Task: estimate the hybrid DFT (HSE06) result for O vacancy decorated with 2 F atoms near the amorphous ZrO<sub>2</sub>/amorphous SiO<sub>2</sub> interface (a-ZrO<sub>2</sub> side of interface 1, d = 0.3 Å) (remark: one site in one model; shallow levels aren't counted).
Answer: charge state stable throughout the band gap of amorphous ZrO<sub>2</sub> 0.00 e